Task: estimate the HSE06 on r2SCAN geometries result for an O atom (bonded to 1 In, 1 Ga and 1 Zn; 2.58 Å from the defect) at interstitial H (charge -1; as H on metal; nearest metals Zn at 1.6 Å, Ga at 1.8 Å, Ga at 2.7 Å, In at 3.1 Å and Ga at 3.3 Å) in amorphous form of InGaZnO4 (remark: such values missed their lab check; a learned potential made the glass; usually not the lowest form at this charge).
Answer: C_Q(¹⁷O) 4.89 MHz